Within MACE-MPA-0 (machine-learned potential), Fe2RuPd (space group P4/mmm) (remark: not the ground state) is found to have an elastic constant C44 of 107.3 GPa, a Poisson's ratio (Hill average) of 0.281, a longitudinal speed of sound in a polycrystal of 5.147 km/s, a transverse speed of sound in a polycrystal of 2.839 km/s and an elastic Debye temperature of 395.5 K.

Within AM05, ZrHf2GeO8 (space group Pmm2) is found to have a calculated smallest direct gap of 1.060 eV.

Within optB88-vdW, Nb2O5 (space group I4/mmm) (at 5 GPa) is found to have a calculated band gap of 1.12 eV. In experiments on Nb2O5 (amorphous) at ambient pressure, the band gap is 3.4 eV.

SiO2 (space group I4/mcm) was studied in HSE06@PBE, where its calculated band gap equals 6.63 eV. When SiO2 (quartz, P3121) is measured, the band gap is 9.0 eV (approximate).

Cs4PF (space group Pmn21) (+3% biaxial strain in the (001) plane) was studied in GGA-PBEsol, where its volume equals 45.7 Å³ per atom.

CrWB2 (space group Amm2) (on the lattice of NbWB2) was studied in LDA, where its calculated band gap equals 0.00 eV.

Mo3Hf3CN5 (space group P3m1) was studied in AM05, where its density of states within about 0.4 eV of the Fermi level equals 0.493 states/eV per atom.

α-IrNa2O3 (-1.2% uniaxial deformation along [010]) was studied in SevenNet-0 (machine-learned potential), where its volume equals 11.7 Å³ per atom.

Within GGA-PBEsol, rock-salt HfC (space group Fm-3m) is found to have a lattice constant a of 4.605 Å, a density of 12.96 g/cm³, a mean distance to the nearest neighbour of 2.302 Å, a shortest distance from Hf to its first shell of neighbours of 2.302 Å and a longest distance from Hf to its first shell of neighbours of 2.302 Å. When it is measured, a = 4.641 Å and the density is 12.3 g/cm³ (rocksalt, 298 K).

Within PBE+U, AlRu2Gd2 (space group Cmce) is found to have a lattice constant a of 5.959 Å, a lattice constant b of 9.796 Å and a lattice constant c of 7.098 Å.

TiHfC2 (space group Pmmn) (under biaxial strain of +0.75% in the (010) plane) was studied in GGA-PBE, where its volume equals 11.6 Å³ per atom.

A free-standing 2D crystal of BiSbS3 was studied in r²SCAN (remark: doubtful), where its ionization potential equals 6.25 eV.

TiZrPb2O6 (space group R3m) was studied in r²SCAN, where its formation energy equals -2.66 eV per atom.

Within HSE06@PBE, cubic perovskite CdCsF3 (space group Pm-3m) (under biaxial strain of +1% in the (111) plane) is found to have a calculated smallest direct gap of 6.231 eV.

chalcopyrite GaAgS2 (space group I-42d) was studied in GGA-PBE, where its mean electron effective mass equals 0.14 electron masses.

AgHgBrI (space group P3m1) was studied in PBE+D3(BJ), where its calculated band gap equals 0.00 eV.